W substituting for Ni at the Σ5 (310)[001] symmetric tilt grain boundary in CsCl-type NiAl, 1.29 solute atoms per nm²
functional: PBEsol
remark: not checked against measurements
E_seg at the most stable site vs. the same site type in bulk NiAl (negative if bound): -1.34 eV